First-principles data

compound  symmetry  functional  result
N2 Zn1 Zr1  #14  DFT (PBE)  theoretical density 6.06 g/cm3; ΔE vs. competing phases 51 meV per atom; atomization energy per atom 5.31 eV atom⁻¹
Br1 N1 Nb1  #166  r2SCAN meta-GGA  theoretical density 5.70 g/cm3; ΔE vs. competing phases 26 meV per atom; atomization energy per atom 5.33 eV atom⁻¹; D(E_F) 0.29 per eV per atom
B2 Cr1 O4  #14  r2SCAN meta-GGA  theoretical density 3.33 g/cm3; ΔE vs. competing phases 88 meV per atom; atomization energy per atom 6.23 eV atom⁻¹
Co1 Ge1 Na1 O4  #10  r2SCAN meta-GGA  theoretical density 4.72 g/cm3; ΔE vs. competing phases 32 meV per atom; atomization energy per atom 4.72 eV atom⁻¹